{"formula": "In1 Mo2 O8 Sc1", "sg": "P3̄m1", "case": "in the unit cell of InAlMo₂O₈", "xc": "HSE06", "computed Eg [eV]": 3.03}
{"formula": "ordered GaP₀.₅Sb₀.₅", "sg": "P3m1", "case": "[11̄00] axis strained uniaxially by -0.5%", "xc": "r²SCAN+SOC", "density of states within about 0.2 eV of the Fermi energy [states/eV per atom]": 0.022}
{"formula": "IrCu2Al3", "sg": "Cmmm", "xc": "r2SCAN", "lattice constant a [Å]": 4.204, "b-axis length [Å]": 12.57, "length of lattice vector c [Å]": 2.973, "mass per unit volume [g/cm^3]": 8.462, "average nearest-neighbor distance [Å]": 2.556}
{"formula": "Br1 F4 I3 Pb4", "sg": "I4mm", "xc": "r²SCAN+rVV10+SOC", "atomic volume [Å³ per atom]": 25.4}